According to r²SCAN+rVV10, the (110) facet of beta-lead(IV) oxide in P42/mnm (slab thickness = 14.1 Å) (remark: doubtful: it includes the strain energy of another functional's geometry) has a surface energy of 1.04 J/m².

According to EV93, the (100) facet of CaZn2GaAl in I-4m2 (slab thickness = 8.1 Å) (remark: doubtful) has an average DOS within approximately ±0.2 eV of the Fermi level of 0.418 states/eV per atom.

At the r²SCAN+SOC level, neutral Hf_{Ti} in Hf3Ti2Sb3 in P63/mcm (supercell of 32 atoms) shows an average DOS within approximately ±0.4 eV of the Fermi level of 0.744 states/eV per atom.

According to DFT-HSE06, a neutral Si vacancy (site 2 of 2) in LaThPt4Si4 in C2/m (30-atom cell, from the pure elements) (remark: doubtful: it includes the strain energy of another functional's geometry) has a defect formation enthalpy ΔHf of 2.34 eV.

According to DFT-r2SCAN, the (10-10) facet of Ni7Cu2 in P-62m (slab thickness = 17.6 Å) has a WF of 4.86 eV.

At the PET-MAD-S 1.6 (machine-learned potential) level, Li substituting for As in Cu3AsS4 in I-42m (1 in 4) shows a substitution energy of -0.49 eV.

According to r²SCAN+SOC, the (010) surface of HfPt3Pd4 in Immm (4.0 Å film) (remark: doubtful: it includes the strain energy of another functional's geometry) has a surface energy of 1.99 J/m².

According to WC, Ni_{Al} in purple plague (AuAl2) (1 of 16 replaced) has an average DOS within approximately ±0.4 eV of the Fermi level of 0.378 states/eV per atom.

According to DFT-r2SCAN, N_{C} (next to 6 Zr) in ordered Hf0.25Zr0.75C in R-3m (1 of 16 replaced) has an a of 3.314 Å, a c of 32.48 Å, a ⟨d⟩ from the doped site to its 6 NNs of 2.352 Å and a relative change in volume per atom of -0.460 %.

According to DFT-PBEsol, the (001) facet of ordered Hf0.6Ti0.4N in I4/mmm (slab thickness = 11.0 Å) has a surface energy of 1.36 J/m².

At the DFT-HSE06 level, a (010) film of CaIr2B2 (about 9 Å thick, with Sr for the outermost Ca) shows an average DOS within approximately ±0.2 eV of the Fermi level of 0.310 states/eV per atom.

According to r²SCAN+rVV10, the (11-20) facet of Ni2In3 in P-3m1 (slab thickness = 4.4 Å) (remark: doubtful: it includes the strain energy of another functional's geometry) has a surface energy of 1.26 J/m².

At the DFT-HSE06 level, the (110) surface of Pd4Au4Bi in I4/mmm (12.3 Å film) shows a WF of 5.02 eV.

According to DD-r²SCANH, neutral As_{i} in ordered GaP0.75As0.25 in Pm (supercell of 32 atoms) has a computed width of the largest electronic gap close to EF of 0.587 eV, a computed energy gap between occupied and unoccupied states of 0.587 eV, a net spin magnetization integrated over the cell of 1 μ_B and a largest local magnetic moment (spin contribution) of 0.295 μ_B. In the lab, GaP0.75As0.25 (alloy, F-43m) shows a band gap of 2.12 eV (300 K, indirect, single-crystal epitaxial film, optical measurement).

According to OFR2, Zr substituting for Nb in Hf2NbSb in P4/mmm (1 in 8) has an average DOS within approximately ±0.4 eV of the Fermi level of 0.693 states/eV per atom.

According to SCAN, Cd6NiPtAu4 in I4/mmm (remark: doubtful: it includes the strain energy of another functional's geometry) has an alloy formation enthalpy from the P4/mmm parent compounds Cd3PtAu2 and Cd3NiAu2 of -5.675 meV atom⁻¹.